First-principles data

When a vacuum-separated ZrO₂ (001) slab containing 2 cation planes and constructed from the non-centrosymmetric orthorhombic structure (space group Pca2_1) (polar c axis, 2 H₂O adsorbed on each surface per 27 Å² cell, surfaces labeled by the as-cut polarization) is calculated with r2SCAN+rVV10 (remark: not checked against measurements; the film left that phase as it relaxed, and what it became depends on the search; sensitive to the arrangement of H), the ΔE_vac (P+ surface minus P− surface) is 0.00 eV.
When wurtzite AlN with Ca on 12.5% of the cation sites and Ge on 12.5% of the cation sites (stress-free, one quasi-random Al36Ca6Ge6N48 cell, uniform polarization reversal through the layered hexagonal structure) is calculated with HSE06 on r2SCAN+rVV10 geometries (remark: not checked against measurements), the transition-state energy for polarization switching, relative to the initial polar state is 272.2 meV per formula unit.